Calculated properties

TASK on r2SCAN geometries gives As-site-doped GaAs (F-43m) with 8.1×10²⁰ Ge atoms per cm³ (3.7% of that sublattice) (periodic array of neutral dopants, at the undoped r2SCAN lattice, no spin-orbit coupling) (remark: the same calculation in HSE06 missed its lab check) a rise of the absorption edge (undoped host with as many holes in rigid bands) of 0.465 eV, an optical effective mass (undoped host with as many holes in rigid bands) of 0.404 m_e and a unscreened plasma energy (undoped host with as many holes in rigid bands) of 1.67 eV.

r2SCAN+rVV10 gives anatase TiO2 with 4 In for Ti and 4 Ta for Ti in 8 formula units (lowest arrangement found, stress-free, space group P2/c) (remark: not checked against measurements) an effective coordination number of Ta of 5.8, a largest displacement of Ta from its ideal site of 0.02 Å and a largest displacement of O from its ideal site of 0.14 Å.

r2SCAN+rVV10 with PBEsol's Born charges and ε∞ predicts that rutile-type TiO2 with 1 substitutional Al on the Ti sublattice and 1 interstitial H per 8-formula-unit cell (lowest arrangement found, (110) film at -2% biaxial strain, space group P1, the ideal rutile cell's axes a ≤ b, single domain at 0 K and fixed strain) (remark: this method missed its lab check; the cell is polar, so this may be a frozen ferroelectric's response; undoped rutile TiO2 comes out much too soft) has a lowest principal static permittivity of 39.4, a middle principal static permittivity of 47.4 and a highest principal static permittivity of 68.5.

r2SCAN+rVV10 predicts that the reaction O-[C3H9Si]* + ZrCl4 → O-ZrCl3* + [C3H9Si]Cl at a full inhibitor layer of (dimethylamino)trimethylsilane (bound by SiMe3(NMe2) + H* → SiC3H9* + C2H7N; 2.8 per nm²) on amorphous SiO2 with 4.1 OH per nm² (1.45 nm² cell) (remark: one patch of a glass that a learned potential made; the slab has a lower form) has a Bader charge of the reacting O atom at the transition state of -1.54 e, a Bader charge of the reacting Si atom at the transition state of 2.84 e, a Bader charge of the reacting Zr atom at the transition state of 2.48 e and a Bader charge of the reacting Cl atom at the transition state of -0.67 e.

HSE06 predicts that a Si dangling bond (backed by two Si and one O) near the interface of HfO2/SiO2 on Si(001) (0.5 Å into the Si from interface 4, the lower (001) face of Si against SiO2, total charge 0, reaction: among the atoms of Si-H + HF, a step that breaks Si-H, O-H and Hf-F and forms Si-F, Hf-H and H-H) (remark: one path at one site in one model; a more direct path may be much lower; not checked against measurements) has an energy of the transition state relative to the neutral passivated site alone and HF in the gas of 1.28 eV.

r2SCAN+rVV10 predicts that the band of the Si-H stretch of SiH bonded to three Si (2 modes per cell) at the reacting site before the step SiH2Cl2(g) → SiHCl2* + H* (at two neighbouring top atoms (bare Si and bare Si)) on otherwise H-terminated Si(111) (1.2 nm² cell) has a mean length of the stretching bonds of 1.495 Å and a Cartesian force constant between the bond's two atoms (along the bond) of 15.9 eV/Å².

r2SCAN-D4//ωB97X-D3(BJ) gives the gas-phase dissociative ionization e⁻ + Rh(CO)3(NO) → Rh(CO)2(NO)⁺ + CO + 2 e⁻ (remark: not checked against measurements; the double hybrid and the other functionals disagree) a thermochemical threshold energy at 0 K of 9.64 eV.

r2SCAN predicts that an extra Cl atom in amorphous Ti42Si8N50 (in one cell, at the most stable site, with nearby atoms Si 2.16, Ti 2.55, Ti 3.09 Å away) (remark: a most stable site has a host atom moved to another place, and a lower one may have been missed; a learned potential made the glass) has a Bader charge of Cl of -0.81 e, a rough partial volume of Cl of 10.9 Å³ and a largest displacement of a host atom (one of N) of 2.69 Å.